First-principles data

[GLLB-SC] tetragonal scheelite BiVO4 (I41/a), -2% uniaxial strain along [001]: calculated E_gap = 3.42 eV
[DFT (PBEsol)] WNb3C2N2 (P3m1): lowest optical-branch frequency at the BZ center (negative for an imaginary mode) = 115.0 cm-1
[DFT (PBEsol)] RhPt2NiAl4 (Cmmm): V/N = 13.4 Å3/atom
[vdW-DF] Fe2 Ni3 Pd3 (Pmmm): DOS near EF (about ±0.2 eV) = 0.777 states/eV per atom, spin polarization P close to the Fermi level = -62.97 %, largest atomic spin magnetic moment = 3.117 μB
[r2SCAN meta-GGA] Au2 Nb1 (P6/mmm), +1% equibiaxial strain in (0001): out-of-plane strain ε⊥ for the (0001) orientation = -0.462 %
[WC] As1 La1 N1 Ni2 (Cmcm), +4.5% shear, axes [001] and [010]: DOS near EF (about ±0.2 eV) = 0.718 states/eV per atom
[DFT (PBEsol)] Co2 Ni1 Pt2 (Imm2), -0.75% equibiaxial strain in (001): longest center-to-vertex distance in the Ni coordination polyhedron = 2.983 Å, out-of-plane strain ε⊥ for the (001) orientation = 0.833 %
[r2SCAN meta-GGA] Hg3 Se2 Sn3 Te4 (Cm): calculated E_gap = 0.00 eV
[SevenNet-0 (machine-learned potential)] Au8 Hf3 Ta1 (Immm): bulk modulus B = 171 GPa
[PET-OMAD-S (machine-learned potential)] C3 Cd1 Zr4 (P63/mmc): V/N = 15.4 Å3/atom
[DFT (PBEsol)] B4 magnesium monosulfide, B4-type starting model: lowest optical-branch frequency at the BZ center (negative for an imaginary mode) = 85.30 cm-1, average electronic part of the relative permittivity = 4.113, polarization-averaged long-wavelength refractive index = 2.028, linear birefringence (e-ray index minus o-ray index) = 0.029; vs measured: MgS (Fm-3m): refractive index 2.271 (at 589 nm, 298 K); MgS (rock-salt, Fm-3m): electronic permittivity 5.11
[DFT (PBEsol)] L12-ordered Fe3Pt, uniaxial strain ε = +4.5% along [110]: calculated E_gap = 0.00 eV